Calculated properties

Task: estimate the PBEsol result for BaSrRu2O6 (Amm2) (+1% biaxial strain in the (010) plane).
Answer: longest Ru–neighbour distance in the first coordination sphere 2.040 angstrom and ε_zz (z normal to the (010) plane) -0.419 %

Task: estimate the PBEsol result for Lu2CH2 (I-4m2).
Answer: cell volume per atom 19.3 Å³ per atom

Q: What does PBE give for Ti3NbO8 (#12)?
A: The distance from niobium to the closest atom in its first coordination shell is 2.001 angstrom and the longest Nb–neighbour distance in the first coordination sphere is 2.023 angstrom.

Task: estimate the rev-vdW-DF2 result for hexagonal Ge2Sb2Te5 (-1% uniaxial strain along [1-100]).
Answer: theoretical E_g^dir 0.213 eV
Measurements on unstrained Ge2Sb2Te5 (hexagonal, P-3m1) find an optical gap of 0.5 eV.